Compound  Symmetry  System  Method  Remark  Result
Hf₄Nb₂TiC₇  No. 44  -  MS-PBEl  -  electronic density of states near the Fermi level (within about 0.4 eV) 0.238 states/eV per atom
VMo₅Ge₂  No. 115  -  r²SCAN+D3(BJ)  -  electronic density of states near the Fermi level (within about 0.4 eV) 0.485 states/eV per atom
SrMoF₆  No. 225  neutral vacancy on the Mo sublattice (V_Mo), 32-atom cell  DFT-PBEsol  doubtful: the average over energy may be far from the value at the Fermi level itself, and can even change the other way  electronic density of states near the Fermi level (within about 0.4 eV) 0.508 states/eV per atom
Sr2FeNiO6  Fm-3m  Mn substituting for Fe, 1 in 4  DFT-r2SCAN  -  electronic density of states near the Fermi level (within about 0.4 eV) 0.552 states/eV per atom; max. atomic spin moment m_s 2.905 μB
TaRh₃  No. 166  -  DFT-r2SCAN  -  electronic density of states near the Fermi level (within about 0.4 eV) 0.622 states/eV per atom
NiAs-type AlP  No. 194  -  MS1  -  electronic density of states near the Fermi level (within about 0.4 eV) 0.144 states/eV per atom
Sr₃RuO₆  No. 148  -  AM05  -  electronic density of states near the Fermi level (within about 0.4 eV) 0.424 states/eV per atom; spin polarization near the Fermi level 72.41 %; max. atomic spin moment m_s 1.258 μB
YRh4B4  P42/nmc  -  DFT-HSE06  -  electronic density of states near the Fermi level (within about 0.4 eV) 0.320 states/eV per atom